First-principles data

1. Sn2ZnPdCa (space group I-4m2, No. 119): r2SCAN meta-GGA permittivity at 633 nm (ε1) 2.2, permittivity at 633 nm (ε2) 13
2. Ga4AuPdSr2 (space group Amm2, No. 38): r2SCAN meta-GGA permittivity at 633 nm (ε1) -5.9, permittivity at 633 nm (ε2) 11